Computed values

Al2SSe3Sn2 (#42) was studied in revTPSS (remark: doubtful: it includes the strain energy of another functional's geometry), where its ΔH_mix relative to AlSnS2 (I4/mcm) and AlSnSe2 (I4/mcm) equals -1.367 meV atom⁻¹.